Simulation summary

When an O vacancy near the interface of SiO2 on 4H-SiC(11-20) (2.2 Å into the amorphous SiO2 from interface 2, at a site bonded to 2 Si) is calculated with TASK (remark: one site in one model; a metastable level in HSE06; not converged with the cell's size; the same calculation in HSE06 missed its lab check), the ε(+2/+1) − E_VBM, 4H-SiC is 0.26 eV.